- orthorhombic InCdBr3 (space group Pnma), tellurium dopant on a bromine site (2-fold site), substitution level 1/24: LDA net spin moment of the cell 1 μB, largest spin moment on one atom 0.473 μB
- tetragonal Ag5ZnIn (space group P4/mmm), tin dopant on an indium site, substitution level 1/4: BEEF-vdW density of states within about 0.4 eV of the Fermi level 0.342 states/eV per atom
- trigonal ordered Mg0.25Cd0.25Zn0.5Te (space group P3m1): vdW-DF2 electron effective mass 0.08 m_e
- Pb2SSe (space group I41/amd), (110) surface, 10.6 Å film: HISS+SOC ionization potential 4.88 eV